Formula & Case & Theory & Remark & Result \\
\hline
gas-phase ligand exchange WH2Cp2 + AlH3 → WH3Cp + AlH2Cp & - & ωB97X-D3(BJ) & - & transition-state entropy at 298 K and 1 bar (relative to the separated reactants, triplet path, step 1 of 2) -134.9 J/(mol K); zero-point contribution to the transition-state enthalpy (relative to the separated reactants, triplet path, step 1 of 2) 4.6 kJ/mol \\
the gas-phase ligand exchange MoF6 + AlH3 → MoHF5 + AlH2F & - & ωB97X-D3(BJ) & - & TS entropy at 298 K and 1 bar relative to separated reactants (singlet pathway, step 2 of 2) -137.9 J/(mol K); ΔZPE‡ relative to separated reactants (singlet path, step 2 of 2) 14.5 kJ/mol \\
the gas-phase protolysis RhCl(PF3)2 + N2H4 → Rh(NH2NH)(PF3)2 + HCl & - & ωB97X-D3(BJ) & - & TS entropy at 298 K and 1 bar relative to separated reactants (singlet pathway, step 1 of 2) -191.4 J/(mol K); ΔZPE‡ relative to separated reactants (singlet path, step 1 of 2) 6.1 kJ/mol \\
the gas-phase silylation Rh(C2H4)2Cp + SiH4 → Rh(C2H4)2(SiH3) + CpH & - & ωB97X-D3(BJ) & - & TS entropy at 298 K and 1 bar relative to separated reactants (singlet pathway, step 1 of 2) -149.4 J/(mol K); ΔZPE‡ relative to separated reactants (singlet path, step 1 of 2) 3.3 kJ/mol \\
bimolecular oxidative-addition reaction between RhCl3(g) and SiH4(g) producing RhH(SiH3)Cl3(g) & - & ωB97X-D3(BJ) & a ground state's spin is unsure & TS entropy at 298 K and 1 bar relative to separated reactants (singlet pathway, step 1 of 2) -144.5 J/(mol K); ΔZPE‡ relative to separated reactants (singlet path, step 1 of 2) 9.4 kJ/mol \\
gas-phase ligand-exchange reaction IrF6 + Al(C2H5)3 → Ir(C2H5)F5 + Al(C2H5)2F & - & ωB97X-D3(BJ) & - & transition-state entropy at 298 K and 1 bar (relative to the separated reactants, quartet path, step 2 of 2) -155.8 J/(mol K); zero-point contribution to the transition-state enthalpy (relative to the separated reactants, quartet path, step 2 of 2) -0.6 kJ/mol \\
gas-phase ligand-exchange reaction InCl3 + Al(C2H5)3 → In(C2H5)Cl2 + Al(C2H5)2Cl & - & ωB97X-D3(BJ) & - & transition-state entropy at 298 K and 1 bar (relative to the separated reactants, singlet path) -184.2 J/(mol K); zero-point contribution to the transition-state enthalpy (relative to the separated reactants, singlet path) 7.5 kJ/mol \\
the gas-phase addition MoO2I2 + HCHO → Mo(HCOO)(OH)I2 & - & ωB97X-D3(BJ) & - & TS entropy at 298 K and 1 bar relative to separated reactants (singlet pathway, step 2 of 2) -188.3 J/(mol K); ΔZPE‡ relative to separated reactants (singlet path, step 2 of 2) 3.2 kJ/mol \\
gas-phase ligand exchange Rh(hfac)(CO)2 + Al(CH3)3 → Rh(CH3)(CO)2 + Al(hfac)(CH3)2 & hfac: hexafluoroacetylacetonate & ωB97X-D3(BJ) & - & TS entropy at 298 K and 1 bar relative to separated reactants (singlet pathway, step 1 of 2) -191.6 J/(mol K); ΔZPE‡ relative to separated reactants (singlet path, step 1 of 2) 4.4 kJ/mol \\
the gas-phase ligand exchange TiBr4 + Al(CH3)3 → Ti(CH3)Br3 + Al(CH3)2Br & - & ωB97X-D3(BJ) & - & TS entropy at 298 K and 1 bar relative to separated reactants (singlet pathway, step 2 of 2) -173.3 J/(mol K); ΔZPE‡ relative to separated reactants (singlet path, step 2 of 2) 5.3 kJ/mol \\
gas-phase ligand-exchange reaction HfCl4 + Zn(C2H5)2 → Hf(C2H5)Cl3 + Zn(C2H5)Cl & - & ωB97X-D3(BJ) & - & transition-state entropy at 298 K and 1 bar (relative to the separated reactants, singlet path) -189.8 J/(mol K); zero-point contribution to the transition-state enthalpy (relative to the separated reactants, singlet path) 4.7 kJ/mol \\
gas-phase ligand exchange Ni(acac)2 + BH3 → NiH(acac) + BH2OC(CH3)(CHC(CH3)(O)) & acac: acetylacetonate & ωB97X-D3(BJ) & a ground state's spin is unsure & transition-state entropy at 298 K and 1 bar (relative to the separated reactants, triplet path, step 2 of 2) -149.4 J/(mol K); zero-point contribution to the transition-state enthalpy (relative to the separated reactants, triplet path, step 2 of 2) 8.1 kJ/mol \\
bimolecular oxidative-addition reaction between CuCl(g) and SiH2Cl2(g) producing CuH(SiHCl2)Cl(g) & - & ωB97X-D3(BJ) & - & transition-state entropy at 298 K and 1 bar (relative to the separated reactants, triplet path) -136.3 J/(mol K); zero-point contribution to the transition-state enthalpy (relative to the separated reactants, triplet path) -1.8 kJ/mol \\
vapor-phase exchange reaction of Co(CH2CHCH2)(CO)3 with SiH3N(CH3)2 yielding Co(N(CH3)2)(CO)3 and SiH3CH2CHCH2 & - & ωB97X-D3(BJ) & - & transition-state entropy at 298 K and 1 bar (relative to the separated reactants, singlet path) -210.3 J/(mol K); zero-point contribution to the transition-state enthalpy (relative to the separated reactants, singlet path) 5.7 kJ/mol \\
addition reaction MoOCl4 + BCl3 → Mo(BCl2O)Cl5 in the gas phase & - & ωB97X-D3(BJ) & - & TS entropy at 298 K and 1 bar relative to separated reactants (singlet pathway, step 1 of 2) -171.9 J/(mol K); ΔZPE‡ relative to separated reactants (singlet path, step 1 of 2) 1.0 kJ/mol \\
gas-phase ligand exchange Ir(hfac)(CO)2 + AlH3 → IrH(CO)2 + AlH2(hfac) & hfac: hexafluoroacetylacetonate & ωB97X-D3(BJ) & - & TS entropy at 298 K and 1 bar relative to separated reactants (singlet pathway, step 1 of 2) -146.1 J/(mol K); ΔZPE‡ relative to separated reactants (singlet path, step 1 of 2) 6.0 kJ/mol \\